DFT results

Crystal & Symmetry & Theory & Reflectance (450 nm) [%] & Reflectance (550 nm) [%] & Reflectance (633 nm) [%] & Reflectance (650 nm) [%] \\
\hline
cubic ScZrZnGa & #216 & r2SCAN & 51 & 53 & 58 & 58 \\